DFT-r2SCAN predicts that Co2 Mn1 Sb2 Ta1 (No. 122) has a net magnetization of 0.7 μB/atom.
DFT-r2SCAN predicts that KSc2Ti6C8 (Cmmm) has a net magnetization of 0.0 μB/atom.
r2SCAN+rVV10 gives ordered Na0.5Li0.5SnN (No. 8) a net magnetization of 0.0 μB/atom.
DFT-r2SCAN predicts that Ge1 Sn2 Y3 Zr2 (No. 63) has a net magnetization of 0.0 μB/atom.